Cu in Fm-3m, cubic, substitutional Ti-Cl pair (both on Cu sites), 108-atom host supercell by DFT (r2SCAN) (remark: this method missed its lab check on indium's pairs in Cu and Ag) → maximum binding energy among the configurations examined (attraction positive) 0.242 eV
Al in Fm-3m, cubic, interstitial O paired with Mg substituting for Al, 108-atom host supercell by DFT (r2SCAN) (remark: not checked against measurements) → maximum binding energy among the configurations examined (attraction positive) 0.221 eV